Computed values

r²SCAN+rVV10 run on Sr2CaAs2 (Ibam) finished: vibrational Helmholtz free energy at 50 K = 23 meV per atom, vibrational Helmholtz free energy at 100 K = 17 meV per atom, vibrational Helmholtz free energy at 200 K = -8 meV per atom, vibrational Helmholtz free energy at 298 K = -44 meV per atom, vibrational Helmholtz free energy at 600 K = -200 meV per atom, vibrational Helmholtz free energy at 1000 K = -466 meV per atom
DFT (r2SCAN) run on BiCaLaO₆Sr (Pc) finished: vibrational Helmholtz free energy at 50 K = 53 meV per atom, vibrational Helmholtz free energy at 100 K = 51 meV per atom, vibrational Helmholtz free energy at 200 K = 38 meV per atom, vibrational Helmholtz free energy at 298 K = 18 meV per atom, vibrational Helmholtz free energy at 600 K = -85 meV per atom, vibrational Helmholtz free energy at 1000 K = -277 meV per atom
r²SCAN+U run on barium iron ruthenium oxide (Ba₄FeRuO₈) (Cmmm) finished: vibrational Helmholtz free energy at 50 K = 50 meV per atom, vibrational Helmholtz free energy at 100 K = 47 meV per atom, vibrational Helmholtz free energy at 200 K = 34 meV per atom, vibrational Helmholtz free energy at 298 K = 12 meV per atom, vibrational Helmholtz free energy at 600 K = -94 meV per atom, vibrational Helmholtz free energy at 1000 K = -293 meV per atom
DFT (r2SCAN) run on perovskite O₃RuY finished: vibrational Helmholtz free energy at 50 K = 64 meV per atom, vibrational Helmholtz free energy at 100 K = 63 meV per atom, vibrational Helmholtz free energy at 200 K = 55 meV per atom, vibrational Helmholtz free energy at 298 K = 39 meV per atom, vibrational Helmholtz free energy at 600 K = -47 meV per atom, vibrational Helmholtz free energy at 1000 K = -216 meV per atom
DFT (r2SCAN) run on AsBiO₄ (I4₁/a) finished: vibrational Helmholtz free energy at 50 K = 66 meV per atom, vibrational Helmholtz free energy at 100 K = 64 meV per atom, vibrational Helmholtz free energy at 200 K = 52 meV per atom, vibrational Helmholtz free energy at 298 K = 33 meV per atom, vibrational Helmholtz free energy at 600 K = -61 meV per atom, vibrational Helmholtz free energy at 1000 K = -242 meV per atom
DFT (r2SCAN) run on manganese aluminum silicide (MnAlSi) (I4mm) finished: vibrational Helmholtz free energy at 50 K = 60 meV per atom, vibrational Helmholtz free energy at 100 K = 59 meV per atom, vibrational Helmholtz free energy at 200 K = 52 meV per atom, vibrational Helmholtz free energy at 298 K = 38 meV per atom, vibrational Helmholtz free energy at 600 K = -45 meV per atom, vibrational Helmholtz free energy at 1000 K = -211 meV per atom
DFT (r2SCAN) run on yttrium indium nitride (Y₉In₃N₂) (P-3m1) finished: vibrational Helmholtz free energy at 50 K = 28 meV per atom, vibrational Helmholtz free energy at 100 K = 23 meV per atom, vibrational Helmholtz free energy at 200 K = 1 meV per atom, vibrational Helmholtz free energy at 298 K = -32 meV per atom, vibrational Helmholtz free energy at 600 K = -176 meV per atom, vibrational Helmholtz free energy at 1000 K = -426 meV per atom
DFT (r2SCAN) run on BaZnOS (Cmcm) finished: vibrational Helmholtz free energy at 50 K = 38 meV per atom, vibrational Helmholtz free energy at 100 K = 34 meV per atom, vibrational Helmholtz free energy at 200 K = 17 meV per atom, vibrational Helmholtz free energy at 298 K = -11 meV per atom, vibrational Helmholtz free energy at 600 K = -137 meV per atom, vibrational Helmholtz free energy at 1000 K = -362 meV per atom